First-principles data

Formula; Case; Functional; Remark; Log10 of the rate constant of crossing the barrier in s⁻¹ (from the adsorbed state, 300 °C); Log10 of the rate constant of crossing the barrier in s⁻¹ (from the adsorbed state, 400 °C)
α-cristobalite SiO2(101) with 4.9 single silanols per nm²; "reaction O-Hf(MeCp)2(OMe)* + H2O → O-Hf(MeCp)2(OH)* + MeOH (co-reactant's ligand exchange; following O-H* + Hf(MeCp)2Me(OMe) → O-Hf(MeCp)2(OMe)* + CH4; the grafted Hf is bonded to one O of the surface), 1.63 nm² cell"; transition-state theory on RPBE//r2SCAN+rVV10; "r2SCAN+rVV10 missed its lab check on barriers; a higher saddle may lie on the way"; -1.9; 0.1